DFT results

compound, symmetry, system, theory, isotropic ¹⁴N hyperfine coupling a [MHz], axial ¹⁴N hyperfine coupling b (A∥ = a + 2b) [MHz], quadrupole coupling eQVzz/h of ¹⁴N [MHz], net spin on the atom (in its Voronoi cell) [electrons]
β-silicon nitride, "P63/m, no. 176", "O substitutional on N neighboring a C substitutional on Si, charge -2, spin 1/2, on the N site with 3 Si at a mean 1.74 Å, about C1 symmetry, nucleus: N with 1 C at 1.46 Å and 2 Si at 1.74 Å, 1.46 Å from the atom with the most spin", DD-PBE0 on HSE06 geometries, -2.83, 3.84, -3.09, 0.076